An Al_Zn center in antiperovskite Ni3ZnC (sublattice concentration 1/8) was studied in PET-OMAD-S (machine-learned potential), where its substitution energy equals -0.7 eV.
Within PBEsol, tetragonal FeIr2Ni (I-4m2) is found to have a polycrystalline longitudinal sound velocity of 5.268 km/s, an aggregate shear-wave velocity VS of 2.898 km/s and a Debye temperature (elastic) of 415.2 K.
Within PBEsol+D3, the orthorhombic ordered Hg0.8Zn0.2Se0.4Te0.6 (100) surface (Imm2) (t_film = 8.9 Å) is found to have an IP of 5.0 eV.
Ni2RhAl4 (I4/mmm) was studied in r²SCAN, where its lattice parameter a equals 2.749 Å, its lattice constant c equals 25.29 Å, its ρ_calc equals 5.704 g/cm³, its average nearest-neighbor distance equals 2.542 Å and its average nearest-neighbor distance around Rh (CN = 14) equals 2.711 Å.
Within HSE06, substitutional vanadium on the Ti site in orthorhombic CaTi2O4 (Cmcm) (sublattice concentration 1/12) is found to have a net spin magnetization integrated over the cell of 1 μB and a largest local spin magnetic moment μ_spin of 2.229 μB.
A Hf_Zr center (15-fold site) in orthorhombic Zr3AlC (Cmcm) (sublattice concentration 1/18) was studied in PBEsol, where its N(E) within ~0.4 eV of EF equals 0.707 states/eV per atom.
An O_Cl center (site 1 of 2) in monoclinic Rb2VF2Cl4 (C2/m) (sublattice concentration 1/16) was studied in PBEsol, where its net spin magnetization integrated over the cell equals 3 μB and its largest local spin magnetic moment μ_spin equals 0.761 μB.
Within EAM (force field), the trigonal PtAg2 (10-11) surface (P-3m1) (t_film = 9.2 Å) is found to have a surface energy per unit area of 1.5 J m-2.
A neutral N interstitial in Ti2NbAl9 (Immm) (36-atom cell) was studied in HSE06, where its N(E) within ~0.4 eV of EF equals 0.240 states/eV per atom.
Within HSE06, the cubic K2YO6I (110) surface (Fm-3m) (t_film = 5.8 Å) is found to have a calculated band gap of 3.8 eV.
A neutral Ca_Ba center in cubic ordered Ba0.5Ca0.5Au (Fm-3m) (32-atom supercell) was studied in r²SCAN, where its mean outward relaxation of the nearest neighbours around the defect equals -0.231 Å and its maximum displacement of a host atom from its unrelaxed position equals 0.231 Å.
Within PBEsol, Y substituting for Ba in BaO (P42/mnm) (1 in 16) is found to have a substitution energy of -1.5 eV.